[HSE03] Ti2VSn (P4/mmm), (110) surface, 4.7 Å film (remark: doubtful): work function = 4.4 eV
[r2SCAN] Ti3B4 (Immm), (100) surface, 6.0 Å film: work function = 4.0 eV
[HSE06] Sc2MnRh3(0 1 0) (Cmmm, orthorhombic), 6.6 Å thick: work function = 4.1 eV
[r2SCAN] Sc3Ga4Ge2(10-10) (P-62m, hexagonal), 17.8 Å thick: work function = 3.6 eV